Crystal; System; Method; Remark; Result
amorphous In-Ga-Zn oxide (In:Ga:Zn = 5:1:6); "In atom (neighbours O at 2.09, 2.13, 2.19, 2.29, 2.45 and 2.54 Å; nearest metal Zn at 2.98 Å; 5.24 Å from the defect) at an O vacancy (charge +1; the missing O was bonded to 1 In and 3 Zn; nearest metals In at 2.0 Å, Zn at 2.4 Å, Zn at 2.5 Å, Zn at 2.7 Å and Zn at 3.7 Å)"; r2SCAN; "a learned potential made the glass; this form is never the stable one in HSE06"; "net s spin on the atom (in its PAW sphere) 0.001 electrons; net p spin on the atom (in its PAW sphere) 0.001 electrons; net d spin on the atom (in its PAW sphere) 0.000 electrons"
amorphous In-Zn oxide (In:Zn = 1:3); "In atom (neighbours O at 2.07, 2.09, 2.16, 2.21 and 2.34 Å; nearest metal Zn at 3.21 Å; 2.28 Å from the defect) at an O vacancy (charge +1; the missing O was bonded to 2 In and 2 Zn; nearest metals In at 1.8 Å, In at 2.3 Å, Zn at 2.5 Å, Zn at 2.9 Å and Zn at 2.9 Å)"; HSE06 on r2SCAN geometries; "a learned potential made the glass; it may ionize in a larger cell; this form is never the stable one in HSE06"; "net s spin on the atom (in its PAW sphere) 0.017 electrons; net p spin on the atom (in its PAW sphere) 0.008 electrons; net d spin on the atom (in its PAW sphere) 0.003 electrons"
amorphous InZnO_x (In/Zn = 1/2); "O atom (neighbours Zn at 1.89 Å (which has 4 O), In at 2.04 Å (5 O), In at 2.17 Å (5 O); 2.78 Å from the defect) at an O vacancy (charge +1; the missing O was bonded to 3 In and 2 Zn; nearest metals Zn at 1.8 Å, In at 2.2 Å, In at 2.4 Å, Zn at 2.5 Å and In at 2.7 Å)"; HSE06 on r2SCAN geometries; "a learned potential made the glass; it may ionize in a larger cell; this form is never the stable one in HSE06"; "net s spin on the atom (in its PAW sphere) 0.003 electrons; net p spin on the atom (in its PAW sphere) 0.034 electrons"
amorphous Ga2O3; "Ga atom (neighbours O at 1.91, 1.92, 1.94, 2.04 and 2.10 Å; nearest metal Ga at 2.98 Å; 4.47 Å from the defect) at an O vacancy (charge +1; the missing O was bonded to 3 Ga; nearest metals Ga at 1.7 Å, Ga at 2.0 Å, Ga at 2.8 Å, Ga at 3.1 Å and Ga at 3.4 Å)"; HSE06 on r2SCAN geometries; "a learned potential made the glass; it may ionize in a larger cell; this form is never the stable one in HSE06"; "net s spin on the atom (in its PAW sphere) 0.024 electrons; net p spin on the atom (in its PAW sphere) 0.015 electrons; net d spin on the atom (in its PAW sphere) 0.002 electrons"